GeBiSbTe4, neutral Sb vacancy in a sheet, 28-atom cell, from the pure elements / SCAN (remark: doubtful: it includes the strain energy of another functional's geometry) / defect formation enthalpy ΔHf 1.01 eV
Ir2 Ru1 (space group P-3m1, No. 164), (0001) surface, 13.4 Å thin film / PBEsol / calculated energy gap 0.00 eV
O4 Ta1 W1 (space group P-42_1m, No. 113), substitutional F impurity at the O site (FO) (next to 2 Ta and 1 W), 1 out of 16 / r2SCAN / density of electronic states g(E) within roughly 0.4 eV on either side of the Fermi level 0.324 states/eV per atom
ZnSiN2 (space group R3m) / HSE06@PBE / calculated min. direct gap 2.053 eV
Ge1 Si3 Sn2 (space group Imm2, No. 44), (100) surface, 8.2 Å layer with hydrogen surface passivation / LDA / electron affinity (EA) 3.81 eV
Te2 W1, substitutional Se impurity at the Te site (SeTe) in a sheet, 1 out of 24 / PBEsol / a-axis length 3.478 Å / height difference Δz between the highest and lowest atoms 3.724 Å / average distance from the dopant site to its 3 nearest neighbors 2.530 Å / relative change in area per atom -0.550 %
Nb1 Te4 W1, neutral vacancy on the Te sublattice (VTe) (next to 1 Nb and 2 W) in a sheet, supercell of 36 atoms / PBEsol / vacuum work function 4.99 eV
HfTi5N6 (space group P2/m), W substituting for Ti (site 3 of 3), 10% W / PBEsol / density of electronic states g(E) within roughly 0.4 eV on either side of the Fermi level 0.389 states/eV per atom
ordered SnS1.5Se0.5 (space group P3m1, No. 156), substitutional As impurity at the S site (AsS) (site 3 of 3), 1 out of 12 / LDA / calculated energy separation between the highest filled and lowest empty states 0.000 eV
CuIr (space group P4/mmm) / PBEsol / mass density 16.45 g/cm3 / mean nearest-neighbour (NN) spacing 2.623 Å / average bond length from Ir to its 12 closest atoms 2.633 Å / average bond length from Cu to its 12 closest atoms 2.633 Å
Hf3ZrC2N2 (space group Pmm2), O substituting for N (next to 6 Hf), 25% O / r2SCAN / density of electronic states g(E) within roughly 0.4 eV on either side of the Fermi level 0.209 states/eV per atom
Ag1 As1 Bi1 I1 (space group P3m1, No. 156), (11-20) surface, 8.5 Å thin film / PBE0@PBE / calculated energy gap 1.70 eV
alpha-quartz SiO2, (0001) surface, 18.4 Å thin film / PBE+D3 (remark: doubtful: it includes the strain energy of another functional's geometry) / surface energy σ 2.31 J/m²; vs measured: SiO2 (quartz, P3121): mean surface energy 0.78 J/m² (powder)
beta-Si3N4, (0001) surface, 4.4 Å thin film / PBEsol / mean nearest-neighbour (NN) spacing 1.671 Å / film thickness measured between the outermost atomic centers 3.617 Å / smallest interatomic separation 1.615 Å
SnGeSeTe (space group R3m), (11-20) surface, 8.4 Å film / PBEsol / electron affinity (EA) 4.11 eV
C1 N1 Ti1 V1 (space group P4/mmm, No. 123) / WC / density of electronic states g(E) within roughly 0.2 eV on either side of the Fermi level 0.524 states/eV per atom / ⟨vF⟩ 4.786 10⁵ m/s
C5 Hf3 W3 (space group Cm, No. 8) / PBEsol / density of electronic states g(E) within roughly 0.4 eV on either side of the Fermi level 0.352 states/eV per atom
ordered Sn0.375Si0.5Ge0.125 (space group Cm, No. 8) / PBE / average volume per atom 26.3 Å³ per atom
ordered In0.6Ga0.4As (space group Cm, No. 8), (010) surface, 8.5 Å thin film / PBE / electron affinity (EA) 4.03 eV
corundum-type In2O3, substitutional Hg impurity at the In site (HgIn), 1 out of 12 / PBE / calculated largest energy gap near the Fermi level 0.261 eV / calculated energy separation between the highest filled and lowest empty states 0.000 eV; vs measured: undoped In2O3 (corundum type, R-3c): band gap 3.0 eV (approximate)
TiMoS4 (space group Cm) / PBE+D3(BJ) / a-axis length 11.68 Å / unit cell dimension b 3.203 Å / lattice parameter c 5.634 Å / mass density 4.350 g/cm3 / mean nearest-neighbour (NN) spacing 2.397 Å / β (conventional cell) 99.81 degrees
SnPtS2Se2 (space group P3m1), Ga substituting for Sn, 1 in 4 / r2SCAN+D3(BJ) / ΔE_sub 0.34 eV
4H-SiC, substitutional Ga impurity at the Si site (GaSi) (site 1 of 2), 1 out of 16 / PBE / calculated largest energy gap near the Fermi level 1.947 eV / calculated energy separation between the highest filled and lowest empty states 0.000 eV; vs measured: undoped SiC (4H, P63mc): band gap 3.2 eV (indirect)
Au1 Sn4, thin (001)-oriented layer, thickness ≈ 10 Å, Bi substituted for the outermost Sn / PBEsol (remark: doubtful) / density of electronic states g(E) within roughly 0.2 eV on either side of the Fermi level 0.375 states/eV per atom